Calculated properties

bare W(110) surface versus an amorphous Si3N4 surface with 4.3 NH2 per nm² and 4.3 NH per nm², initial uptake of MoCl5 after the inhibitor aniline (100 Pa; a full layer wherever it stays), under 10 Pa of precursor by transition-state theory on rev-vdW-DF2//r2SCAN+rVV10 (no better than guessing on published processes) (remark: this method missed its lab check on sticking probabilities; first steps on ideal surfaces, not a film's selectivity; one patch of a glass that a learned potential made; the slab has a lower form; this approach missed its lab check on selectivity; uptake on Si3N4 may be too high; uptake on W(110) may be too high) => log10 uptake rate on W(110) minus log10 uptake rate on Si3N4 at 250 °C 0.0, log10 uptake rate on W(110) minus log10 uptake rate on Si3N4 at 400 °C 0.5